First-principles data

r2SCAN gives Ba2LuGaSnO3 (P4/nmm) a mean atomic volume of 20.8 Å³/atom. r2SCAN+rVV10 gives ScSbSe3 (P21/c) a mean atomic volume of 27.2 Å³/atom. r2SCAN gives PdIrO4 (P2/m, monoclinic) a mean atomic volume of 10.7 Å³/atom. r2SCAN gives AgInSnSeS3 (Ima2) a mean atomic volume of 23.4 Å³/atom. r2SCAN gives GeIrO4 (Pmma, orthorhombic) a mean atomic volume of 10.0 Å³/atom. r2SCAN predicts that GdMg11TiSi11O36 (Pm, monoclinic) has a mean atomic volume of 8.5 Å³/atom. r2SCAN predicts that LaPd3Au2 (P6/mmm, hexagonal) has a mean atomic volume of 19.5 Å³/atom. HSE06 predicts that LiY15In15AsO48 (P1, triclinic) has a mean atomic volume of 12.7 Å³/atom.